Computed values

MoB2(10-14)/BaSi2O5(100) junction
functional: r²SCAN+rVV10
shortest distance across the interface: 2.14 angstrom
interface dipole: 2.70 eV

P63/mmc Sm(0001) on Fm-3m CaS(100)
functional: r²SCAN+rVV10
shortest distance across the interface: 2.86 angstrom
interface dipole: 1.15 eV

SrSn(001)/Na2Se(110) junction
functional: r²SCAN+rVV10
shortest distance across the interface: 2.90 angstrom
interface dipole: 0.77 eV

Sn(110)/SrZnF4(101) junction
functional: r²SCAN+rVV10
shortest distance across the interface: 2.10 angstrom
interface dipole: -0.36 eV

Fm-3m VN(100) on R-3m RbNdSe2(0001)
functional: r²SCAN+rVV10
shortest distance across the interface: 3.14 angstrom
interface dipole: 1.62 eV

TiSe(10-10)/CaTiSiO5(100) junction
functional: r²SCAN+rVV10
shortest distance across the interface: 1.94 angstrom
interface dipole: 0.15 eV

Pm-3m BaNbO3(110) on Fm-3m Co2MnSi(110)
functional: r²SCAN+rVV10
shortest distance across the interface: 1.85 angstrom
work function of BaNbO3 minus that of Co2MnSi: -1.38 eV

CoPt(001)/ZnO(11-20) junction
functional: r²SCAN+rVV10
shortest distance across the interface: 2.03 angstrom
interface dipole: -0.45 eV

Ti2O(0001)/cubic C(111) junction
functional: r²SCAN+rVV10
shortest distance across the interface: 2.08 angstrom

Cu(110)/cubic ZrO2(110) junction
functional: r²SCAN+rVV10
shortest distance across the interface: 1.97 angstrom
interface dipole: 1.78 eV

BaPd(010)/cubic LaAlO3(110) junction
functional: r²SCAN+rVV10
shortest distance across the interface: 2.54 angstrom
interface dipole: -0.64 eV

Pm-3m SmRh(110) on P4/nmm SrHCl(001)
functional: r²SCAN+rVV10
shortest distance across the interface: 2.75 angstrom
interface dipole: 0.63 eV

Cmcm YGe(010) on Pmn21 AgCu2PS4(010)
functional: r²SCAN+rVV10
shortest distance across the interface: 2.38 angstrom
interface dipole: -2.64 eV

HfW2(110)/AlSb(110) junction
functional: r²SCAN+rVV10
shortest distance across the interface: 2.65 angstrom
interface dipole: -0.05 eV

PaAs(100)/BaCu2O2(001) junction
functional: r²SCAN+rVV10
shortest distance across the interface: 2.13 angstrom
interface dipole: 1.63 eV

Cr2AlC(0001)/Ge3N4(10-10) junction
functional: r²SCAN+rVV10
shortest distance across the interface: 1.96 angstrom
interface dipole: 0.84 eV

Cu3Al(001)/Ge2Sb2Te5(0001) junction
functional: r²SCAN+rVV10
shortest distance across the interface: 2.60 angstrom
interface dipole: 0.39 eV

P21/c Co2Al9(101) on P63/mmc MoSe2(0001)
functional: r²SCAN+rVV10
shortest distance across the interface: 2.29 angstrom
interface dipole: -0.22 eV

Im-3m Fe(110) on I41/amd YVO4(100)
functional: r²SCAN+rVV10
shortest distance across the interface: 1.91 angstrom
interface dipole: 0.26 eV

Zr2InN(0001)/ZnSe2(110) junction
functional: r²SCAN+rVV10
shortest distance across the interface: 2.63 angstrom
interface dipole: 0.15 eV

Fd-3m YRh2(110) on P21/m ZrSe3(001)
functional: r²SCAN+rVV10
shortest distance across the interface: 2.54 angstrom
interface dipole: -0.80 eV

Fe4N(110)/CdTe(110) junction
functional: r²SCAN+rVV10
shortest distance across the interface: 2.58 angstrom
interface dipole: -0.33 eV

R-3m Ti5Al2C3(0001) on P42/mnm SnO2(110)
functional: r²SCAN+rVV10
shortest distance across the interface: 1.92 angstrom
interface dipole: -0.97 eV

TbMg(110)/Sr2SnS4(100) junction
functional: r²SCAN+rVV10
shortest distance across the interface: 2.33 angstrom
interface dipole: 1.37 eV